First-principles data

At the MACE-MPA-0 (machine-learned potential) level, SbTiO3 (R3m) shows a lowest ω_opt(Γ) (< 0 if imaginary) of 133.1 1/cm.
At the r²SCAN+rVV10 level, GaBiN (R-3m) shows an electronic DOS in a window of about ±0.2 eV centered on the Fermi energy of 0.208 states/eV per atom.
According to GGA-PBEsol, Hf2OCl5 (I4/mmm) has a V/N of 27 Å³/atom.
According to GGA-PBEsol, TiGeO4 (Cmmm) has a lowest ω_opt(Γ) (< 0 if imaginary) of 110.8 1/cm.
According to LDA, BaZrSn2O6 (P4mm) (remark: doubtful: it includes the strain energy of another functional's geometry) has a formation energy of -2.6 eV atom⁻¹.
According to optB86b-vdW, Cs2ScI5 (P4/mmm) (+1.5% uniaxial strain parallel to [001]) (remark: doubtful) has a conduction-band effective mass of 3.15 m₀.
According to LDA+SOC, CsInZnSe2 (Cmme) has a formation energy of -0.6 eV atom⁻¹.
At the r²SCAN level, CaScIrPt (Amm2) (remark: doubtful: it relaxed to a cell whose proportions differ from the given one's by over 8%) shows a V/N of 20 Å³/atom.
According to GGA-PBEsol, W3VCrN5 (R3m) (at a pressure of 4.5 GPa) (remark: not the ground state) has a net magnetic moment μ of 0.3 μB/atom.
According to SG4, ZrTa5B6 (C2/m) (+2% biaxial strain in the (001) plane, other dimensions held) has an electronic DOS in a window of about ±0.4 eV centered on the Fermi energy of 0.216 states/eV per atom, an energy relative to the unstrained structure of 17.52 meV/atom and an average in-plane normal stress (+ tensile, − compressive) of 11.16 GPa.
According to B3PW91, BiSbO2Se (Cmmm) ((001)-plane biaxial strain: -0.75%) has a theoretical minimum direct energy gap of 2.087 eV.
According to LDA, HfSe2I2 (P-1) (remark: doubtful: it includes the strain energy of another functional's geometry) has a formation energy of -1.1 eV atom⁻¹.
At the PBEsol+DMFT level, Co4Ni3Ir (P2/m) shows a maximum long-time d-shell magnetic moment in the paramagnetic phase of 1.015 Bohr magnetons, a largest unscreened (instantaneous) d-shell local moment of 1.677 Bohr magnetons and a m*/m_band of 2.332.
According to SevenNet-0 (machine-learned potential), Hf3VCo2Ge3 (Amm2) has a lowest ω_opt(Γ) (< 0 if imaginary) of 79.35 1/cm.
According to GGA-PBEsol, Ga6AlPSb6 (Imm2) has a V/N of 27 Å³/atom.
At the r²SCAN level, Pu2Rh2In (P4/mbm) shows an electronic DOS in a window of about ±0.2 eV centered on the Fermi energy of 1.230 states/eV per atom, an electron spin polarization in an energy window around E_F of 65.22 % and a maximum atom-resolved spin moment of 4.674 Bohr magnetons.
According to mBEEF, Mo3WSe8 (R3m) has a theoretical band gap of 1.2 eV.
At the PET-OMat-S (machine-learned potential) level, NdZnAl (P-62m) shows a Hill-averaged shear modulus G_H of 32.10 GPa, an aggregate Young's modulus Y (VRH) of 82.50 GPa, an elastic tensor component C11 of 95.03 GPa, an elastic tensor component C12 of 40.42 GPa, an elastic tensor component C13 of 53.06 GPa and an elastic tensor component C33 of 93.68 GPa.
At the AM05 level, GaAlSTeSe (P1) (P1 atomic arrangement with 43% mixed pairs) (remark: doubtful: it includes the strain energy of another functional's geometry) shows a formation energy of -0.6 eV atom⁻¹.
According to AM05, Pt2Pb3 (P-3m1) has a bulk elastic modulus of 87 GPa.
At the SevenNet-0 (machine-learned potential) level, MnFePt3Ni3 (C2/m) shows a lowest ω_opt(Γ) (< 0 if imaginary) of -34.21 1/cm.
According to LC-ωPBE, Ag6AsPO8 (R3) has a theoretical minimum direct energy gap of 7.327 eV.
According to r²SCAN, Hf3TaC2N2 (R-3m) has a V/N of 12 Å³/atom.
According to r²SCAN+rVV10, Ti2TaVN2 (P4mm) has a formation energy of -1.3 eV atom⁻¹.